First-principles data

zinc-blende aluminium arsenide (F4̄3m), In-for-Al substitution, zero net charge / HSE / distance from In to As (the 4 nearest As) 2.60 Å / stretching force constant between In and As (the 4 nearest As) 6.2 eV/Å²
c-boron monoarsenide, In-for-B substitution, zero net charge / HSE (remark: from a small supercell, whose images affect the defect strongly) / distance from In to As (the 4 nearest As) 2.40 Å / stretching force constant between In and As (the 4 nearest As) 13.7 eV/Å²